r2SCAN meta-GGA gives RbCr3O8 (#12) a formation energy of -2.1 eV/atom. r2SCAN meta-GGA predicts that BaCu2NbN3 (#14) (no spin) has a formation energy of -0.6 eV/atom.